DFT results

When an O atom (bonded to 3 Al at 1.78 to 2.01 Å and 1 Hf at 2.66 Å; 2.4 Å from the defect's centre; 1.5 Å into the amorphous Al2O3 from the interface) at an O vacancy (charge 0; 0.3 Å into the amorphous Al2O3 from the interface) in a stack of amorphous HfO2 on an amorphous Al2O3 substrate is calculated with r2SCAN ΔSCF on HSE06 geometries (remark: atoms' shifts narrowly missed their lab check; one small model of the interface), the core-level O 1s binding-energy shift (relative to the same atom without the defect) is 0.09 eV.
We ran LAK ΔSCF on r2SCAN geometries on an O atom (neighbours Ga at 1.82 Å (which has 4 O), Zn at 1.91 Å (4 O), Zn at 2.01 Å (4 O); 3.04 Å from the defect) at an O vacancy holding one H (charge +1; as H on metal; the missing O was bonded to 1 Ga and 3 Zn; nearest metals Zn at 1.8 Å, Zn at 1.9 Å, Zn at 2.6 Å, Ga at 3.0 Å and In at 3.4 Å) in amorphous InGaZnO4 (remark: not checked against measurements; a learned potential made the glass; without the cell's charged background, about 0.2 eV higher per unit of positive charge) and found that its core-level O 1s binding-energy shift (relative to its element's mean in the defect-free film) is -0.40 eV.
When an O atom (bonded to Mo, and to Hf of the surface) of intact adsorbed MoO2Cl2 on a-HfO2 (6.7 OH/nm²) (surface coverage 0.84 nm⁻²) is calculated with r2SCAN ΔSCF on r2SCAN+rVV10 geometries (remark: not checked against measurements; one small patch, and a learned potential made the glass), the core-level O 1s binding-energy shift (relative to O bonded to Mo in gaseous MoO2Cl2) is -2.85 eV, the initial-state part of the O 1s shift (relative to O bonded to Mo in gaseous MoO2Cl2) is -1.43 eV and the final-state (screening) part of the O 1s shift (relative to O bonded to Mo in gaseous MoO2Cl2) is -1.42 eV.
When an O atom (in C4H10O3P; bonded to P; accepting an H bond from O) of reacted BuPO3H2 (split into C4H10O3P (on Si) and H (on O)) on dehydrated a-SiO2 surface carrying free OH groups (1.4 per nm²) alongside strained, exposed Si atoms (surface coverage 0.69 nm⁻²) is calculated with PBEsol ΔSCF on r2SCAN+rVV10 geometries (remark: not checked against measurements; one small patch, and a learned potential made the glass; the surface is metastable, as it has a lower form; other products may be lower), the core-level O 1s binding-energy shift (relative to O bonded to P in gaseous BuPO3H2) is 0.38 eV.
When the complex formed by a Na dopant on a Zn site and a F dopant on an O site in wurtzite zinc monoxide (charge 0, atom: O with 3 Zn at 1.91 to 1.92 Å and 1 Na at 2.16 Å, 2.2 Å from the defect) is calculated with r2SCAN ΔSCF (remark: such values missed their lab check), the core-level O 1s binding-energy shift (relative to the perfect crystal) is -0.72 eV, the initial-state part of the O 1s shift (relative to the perfect crystal) is -0.87 eV and the final-state (screening) part of the O 1s shift (relative to the perfect crystal) is 0.15 eV.
We ran r2SCAN ΔSCF on an O atom (neighbours In at 1.97 Å (which has 5 O), In at 2.08 Å (6 O), In at 2.12 Å (6 O); 3.8 Å from the defect) at an O vacancy (charge +2; the missing O was bonded to 3 In and 1 Zn; nearest metals In at 2.1 Å, Zn at 2.5 Å, In at 2.6 Å, In at 2.6 Å and In at 3.5 Å) in amorphous InZnO_x (In/Zn = 1/1) (remark: not checked against measurements; a learned potential made the glass; includes a lasting rearrangement of the glass; without the cell's charged background, about 0.2 eV higher per unit of positive charge) and found that its core-level O 1s binding-energy shift (relative to its element's mean in the defect-free film) is -0.28 eV.
When an O atom (neighbours Ga at 1.85 Å (which has 4 O), In at 2.10 Å (5 O), In at 2.17 Å (5 O); 2.63 Å from the defect) at an O vacancy holding one H (charge +1; as H on metal; the missing O was bonded to 2 In and 2 Zn; nearest metals Zn at 1.8 Å, Zn at 2.0 Å, In at 2.3 Å, In at 2.6 Å and Ga at 3.4 Å) in amorphous oxide with a metal composition of In:Ga:Zn = 2:1:1 is calculated with r2SCAN ΔSCF (remark: not checked against measurements; a learned potential made the glass; without the cell's charged background, about 0.2 eV higher per unit of positive charge), the core-level O 1s binding-energy shift (relative to its element's mean in the defect-free film) is 0.60 eV.
When H at an interstitial site in zircon-type hafnium(IV) silicate (charge +1, atom: O with 1 H at 1.00 Å, 1 Si at 1.71 Å and 2 Hf at 2.29 to 2.48 Å, 1.0 Å from the defect) is calculated with r2SCAN ΔSCF (remark: such values missed their lab check), the core-level O 1s binding-energy shift (relative to the perfect crystal) is 2.81 eV, the initial-state part of the O 1s shift (relative to the perfect crystal) is 2.37 eV and the final-state (screening) part of the O 1s shift (relative to the perfect crystal) is 0.44 eV.
We ran r2SCAN ΔSCF on HSE06 geometries on an O atom (bonded to 2 Al at 1.80 to 1.93 Å and 1 In at 2.20 Å; 0.2 Å into the amorphous Al2O3 from the interface) in a stack of amorphous Al2O3 on cubic bixbyite In2O3(001) (remark: atoms' shifts narrowly missed their lab check; one small model of the interface; includes this model's interface dipole) and found that its core-level O 1s binding-energy shift (relative to the mean line inside the bixbyite In2O3) is 0.20 eV.
We ran r2SCAN ΔSCF on an O atom (neighbours Ga at 1.82 Å (which has 5 O), Zn at 1.87 Å (4 O), Zn at 1.95 Å (5 O)) in amorphous oxide with a metal composition of In:Ga:Zn = 2:1:2 (no defects, quench #2) (remark: not checked against measurements; a learned potential made the glass) and found that its core-level O 1s binding-energy shift (relative to its element's mean in the defect-free film) is -0.16 eV.
When an O atom (bonded to 2 Si at 1.62 to 1.66 Å with an angle of 126°; 0.1 Å into the Si from the interface) in a stack of atomistic model 2 of SiO2 on the (111) surface of silicon is calculated with r2SCAN ΔSCF on HSE06 geometries (remark: atoms' shifts narrowly missed their lab check; one small model of the interface; includes this model's interface dipole), the core-level O 1s binding-energy shift (relative to the mean line inside the amorphous SiO2) is -1.32 eV.
We ran r2SCAN ΔSCF on HSE06 geometries on an O atom (bonded to 2 Si at 1.63 to 1.65 Å with an angle of 121°; 5.3 Å from the defect's centre; 1.9 Å into the Si from the interface) at interstitial H (charge -1; 0.7 Å into the Si from the interface) in a stack of Si4O5N2 on (001)-oriented Si (remark: atoms' shifts narrowly missed their lab check; one small model of the interface) and found that its core-level O 1s binding-energy shift (relative to the same atom without the defect) is -0.22 eV.